When γ-MoC is calculated with r2SCAN meta-GGA, the shear elastic modulus is 254 GPa, the Young's modulus (Y) is 618 GPa, the negative ratio of transverse to axial strain is 0.22, the density is 8.67 g cm⁻³, the bulk modulus (K) is 362 GPa and the universal elastic anisotropy (A_U) is 0.16. Experiment gives MoC (P-6m2) a density of 8.774 g/cm³ (WC type, 298 K, theoretical, from lattice constants). Experiment gives MoC (hexagonal) a Poisson's ratio of 0.204.